At the LDA level, ZrSiC2 (space group P3m1) (+1.5% biaxial strain in the (0001) plane, other dimensions held) shows a calculated smallest direct gap of 0.391 eV.
At the PBEsol level, KInO₂ (space group R3̄m) (on the lattice of AgInO2) shows an elastic constant C11 of 205.2 GPa, an elastic constant C12 of 88.73 GPa, an elastic constant C13 of 139.1 GPa, an elastic constant C33 of 420.8 GPa and an elastic constant C44 of -86.28 GPa.
According to HSE06+D3(BJ), MoTaS4 (space group Pmmn) has a density of states within about 0.4 eV of the Fermi level of 0.297 states/eV per atom.
According to r²SCAN, ZrTi₆C₂N₅ (space group Cm) (-3% uniaxial strain along [010]) has a longest distance from Ti to its first shell of neighbours of 2.290 Å and a mean transverse strain of 0.624 %.